First-principles data

rev-vdW-DF2//r2SCAN+rVV10 predicts that the reaction Zr* + 4 F* + Hacnac(g) → Zr vacancy + ZrF3(acnac)(g) + HF(g) (acnac = 4-iminopent-2-en-2-olate) at a top Zr atom (originally bonded to 6 F) on β-ZrF4 (100) surface (1.54 nm² cell) (remark: r2SCAN+rVV10 missed its lab check on which materials etch) has a ΔE_rxn per atom removed (overall reaction) of 2.50 eV.
HSE06 + one-dimensional multiphonon theory gives Be on C's site next to interstitial H in C in Fd-3m (net spin 1 μB at charge 0 and 0 μB at charge -1) (remark: the carrier changes its orbital on the way; from an extrapolated curve; other routes probably dominate; near or past the s-wave limit, so it only shows fast capture; such values missed their lab check badly, and real capture can be far faster) a direct multiphonon hole capture cross-section at 300 K, charge state -1 of 7.1e-14 cm², a direct multiphonon hole capture cross-section at 150 K, charge state -1 of 1.4e-13 cm², a direct multiphonon hole capture cross-section at 450 K, charge state -1 of 5.1e-14 cm², a hole capture coefficient C_p at 300 K by direct multiphonon capture, initial charge state -1 of 1.1e-06 cm³/s and an activation energy of the hole capture cross section near 300 K for charge state -1 of -0.02 eV.
LAK on r2SCAN geometries predicts that an O atom (bonded to 4 In; 3.95 Å from the defect) at interstitial H (charge -1; as a hydroxyl; nearest metals In at 2.6 Å, In at 2.6 Å, In at 2.7 Å, Zn at 2.9 Å and In at 2.9 Å) in a-InZnO (In:Zn = 5:1) (remark: such values missed their lab check; a learned potential made the glass; it may ionize in a larger cell; metals trap two of the electrons, and in HSE06 such forms are almost never as stable as charge +1; includes a lasting rearrangement of the glass) has a ¹⁷O quadrupolar coupling constant C_Q of 0.91 MHz.
r²SCAN predicts that an O atom (bonded to 1 Ga and 2 Zn; 2.67 Å from the defect) at an O vacancy with one H 2.7 Å away (charge -1; as H on metal; the missing O was bonded to 2 In and 1 Zn; the metals nearest to the vacant site are Zn at 1.7 Å, In at 1.7 Å, In at 2.3 Å, Zn at 3.2 Å and In at 3.3 Å) in low-density non-crystalline InGaZnO4 (mass density 5.53 g/cm³) (remark: such values missed their lab check; a learned potential made the glass; metals trap two of the electrons, and in HSE06 such forms are almost never as stable as charge +1) has a ¹⁷O quadrupolar coupling constant C_Q of 5.02 MHz and a quadrupole asymmetry parameter η of 0.38.